Simulation summary

1. Si_Hf defect near the orthorhombic Hf0.5Zr0.5O2(100)/amorphous SiO2 interface, 4.5 Å on the Hf0.5Zr0.5O2 (orthorhombic) side of interface 1, site bonded to 7 oxygen atoms: TASK (remark: one site in one model; a metastable level in HSE06; the same calculation in HSE06 missed its lab check) (0/-1) charge transition level above the VBM of orthorhombic Hf0.5Zr0.5O2 4.84 eV, (-1/-2) charge transition level above the VBM of orthorhombic Hf0.5Zr0.5O2 4.69 eV
2. O vacancy plus Cl close to the interface between orthorhombic-phase Hf0.5Zr0.5O2(100) and amorphous Al2O3, within non-crystalline Al2O3, 0.0 Å from interface no. 1: HISS (remark: one site in one model; involves a charge at which the stack's own anions bond to each other; the same calculation in HSE06 missed its lab check) (+3/+2) charge transition level above the VBM of orthorhombic Hf0.5Zr0.5O2 1.04 eV